r2SCAN meta-GGA predicts that Se(O) in tetragonal perovskite BaTiO₃ (substitutional site 1b, coordination number 2 with Ti ligands, mean bond length at the site 2.05 Å) (remark: the perfect host is probably unstable at 0 K) has a selenium Bader net charge at a total defect charge of +4 of 0.84 e, a selenium Bader net charge at a total defect charge of +2 of -0.16 e and a selenium Bader net charge at a total defect charge of 0 of -1.03 e.
r2SCAN meta-GGA predicts that Se(O) in distorted-rutile NbO₂ [I4₁/a] (site 16f (3 × Nb, mean bond length 2.04 Å)) (remark: this charge state isn't settled) has a selenium Bader net charge at a total defect charge of +2 of -0.76 e.